Simulation summary

Task: estimate the SevenNet-l3i5 (machine-learned potential) result for monoclinic Hf1 Si8 Ti2 Zr1 (Pm) ((100) biaxial strain, ε$_{∥}$ = +1.6%, ε$_{⊥}$ = 0).
Answer: strain-induced change in total energy 7.194 meV per atom and mean in-plane stress (negative in compression) 4.474 GPa

Task: estimate the PET-OMat-S (machine-learned potential) result for orthorhombic B2 Ni4 Pd1 Pt1 (Amm2) (+1.6% isotropic strain within the (001) plane).
Answer: strain-induced change in total energy 3.539 meV per atom and mean in-plane stress (negative in compression) 3.447 GPa

Task: estimate the DFT (r2SCAN) result for orthorhombic Nb1 Pd1 Si1 (Pnma) (-1.2% isotropic strain within the (010) plane).
Answer: strain-induced change in total energy 3.227 meV per atom and mean in-plane stress (negative in compression) -2.985 GPa

Q: What does DFT (PBEsol) give for A15 W (+1% [111] uniaxial strain)?
A: The strain-induced change in total energy is 1.321 meV per atom and the uniaxial stress (tension positive) is 2.908 GPa.

Task: estimate the MACE-MPA-0 (machine-learned potential) result for rhombohedral perovskite LaCuO$_{3}$ ((0001) biaxial strain, ε$_{∥}$ = +1%, ε$_{⊥}$ = 0).
Answer: strain-induced change in total energy 2.658 meV per atom and mean in-plane stress (negative in compression) 3.527 GPa

Task: estimate the PET-OMat-S (machine-learned potential) result for tetragonal Ag3 Ni3 Sn2 (P4mm) (-2.4% isotropic strain within the (001) plane) (remark: doubtful: it relaxed to a cell whose proportions differ from the given one's by over 8%).
Answer: strain-induced change in total energy 4.219 meV per atom and mean in-plane stress (negative in compression) -2.044 GPa

Task: estimate the DFT (r2SCAN) result for monoclinic Pd3 Si4 (C2/m) ((001) biaxial strain, ε$_{∥}$ = +2%, ε$_{⊥}$ = 0) (remark: doubtful).
Answer: strain-induced change in total energy 11.42 meV per atom

Q: What does GFN1-xTB (tight binding) give for rhombohedral Pb4 S1 Te3 (R-3m) ((0001) biaxial strain, ε$_{∥}$ = +3%, ε$_{⊥}$ = 0)?
A: The strain-induced change in total energy is 32.09 meV per atom and the mean in-plane stress (negative in compression) is 5.729 GPa.

Task: estimate the PET-OMat-S (machine-learned potential) result for orthorhombic Al6 Co4 Ni1 Rh1 (Imm2) (-0.5% [001] uniaxial strain).
Answer: strain-induced change in total energy 0.198 meV per atom and uniaxial stress (tension positive) -1.053 GPa

Q: What does DFT (r2SCAN) give for monoclinic Cd6 S2 Se3 Te1 (Cm) (+1.6% isotropic strain within the (001) plane)?
A: The strain-induced change in total energy is 2.656 meV per atom and the mean in-plane stress (negative in compression) is 0.919 GPa.

Task: estimate the MACE-MPA-0 (machine-learned potential) result for cubic Co1 Ir1 Mg1 Sn1 (F-43m) (+3% isotropic strain within the (110) plane).
Answer: strain-induced change in total energy 19.00 meV per atom and mean in-plane stress (negative in compression) 6.026 GPa

Q: What does DFT (PBEsol) give for monoclinic Co7 Ru1 Ta4 (P2/m) ((001) biaxial strain, ε$_{∥}$ = +2.4%, ε$_{⊥}$ = 0) (remark: doubtful)?
A: The strain-induced change in total energy is 24.69 meV per atom.

Task: estimate the rev-vdW-DF2 result for monoclinic S10 Sn1 Ti4 (C2/m) (+3.6% isotropic strain within the (001) plane).
Answer: strain-induced change in total energy 13.03 meV per atom and mean in-plane stress (negative in compression) 2.850 GPa

Task: estimate the DFT (LDA) result for cubic K1 Nb1 O3 (Pm-3m) (-0.5% [001] uniaxial strain).
Answer: strain-induced change in total energy 0.420 meV per atom and uniaxial stress (tension positive) -2.196 GPa

Q: What does DFT (r2SCAN) give for tetragonal Ir1 Mn1 Pt6 (I4/mmm) ((001) biaxial strain, ε$_{∥}$ = +2.4%, ε$_{⊥}$ = 0) (remark: doubtful)?
A: The strain-induced change in total energy is 28.66 meV per atom.

Q: What does optPBE-vdW give for monoclinic Pd1 Se2 (P2$_{1}$/c) (-1% isotropic strain within the (010) plane)?
A: The strain-induced change in total energy is 1.471 meV per atom and the mean in-plane stress (negative in compression) is -0.963 GPa.